First-principles data

We ran DFT (PBEsol) on spinel LiV2O4 (initial structure: Fd-3m) and found that its magnetization M is 0.39 μB/atom.